DFT results

- amorphous SiO2 slab bearing 4.1 OH per square nanometer of surface, band of the rock of CH3 bonded to C (mixed with the C-C stretch of CH3 bonded to C; rock of CH3 bonded to N; the lower in wavenumber of 2 such; 2 modes per cell) at the reacting site after the step O-H* + O-Hf(NEtMe)3* → (O)2Hf(NEtMe)2* + HNEtMe (earlier: Hf(NEtMe)4 binds at O-H and loses NEtMe as HNEtMe), 1.5 nm² cell: rev-vdW-DF2 (remark: such values missed their lab check in r2SCAN+rVV10; one small patch, and a learned potential made the glass; the product may have lower forms) intensity-weighted average harmonic wavenumber 876 cm-1
- diamond cubic Si in Fd-3m, No. 227, substitutional Au atom next to a substitutional C atom (Au_Si–C_Si), charge +1, Cs but nearly C3v symmetry, local vibrational mode: the highest of 2, mainly a stretch of Si-C: PBEsol at r²SCAN's lattice ω_harm (64-site cell, 1 k-point) 691 cm-1
- hydroxylated monoclinic HfO2(-111) slab carrying 2.3 bridging and 2.3 terminal OH groups per square nanometer, band of the O-H stretch of hydrogen-bonded OH bonded to two Hf (2 modes per cell) at the reacting site before the step O-H* + HfBr4 → O-HfBr3* + HBr, 1.3 nm² cell: GGA-PBEsol (remark: such values missed their lab check in r2SCAN+rVV10) intensity-weighted average harmonic wavenumber 2684 cm-1
- β-Si3N4(0001) with no adsorbed species, gain peak (mostly the antisymmetric deformation of CH3 bonded to C) in the infrared difference spectrum (after less before, reacting groups only, field normal to the surface, 20 cm-1 line width) of the step Hf(NEtMe)4 → Hf(NEtMe)3* + NEtMe*, 1.5 nm² cell: r²SCAN+rVV10 (remark: such values missed their lab check in r2SCAN+rVV10; the product may have lower forms) harmonic frequency 1479 cm-1
- wurtzite AlN in P63mc, Ti on Al's site next to interstitial H, charge 0, Cs symmetry, local vibrational mode: the 3rd highest of 3: RPBE at r²SCAN's lattice harmonic vibrational frequency 1240 cm-1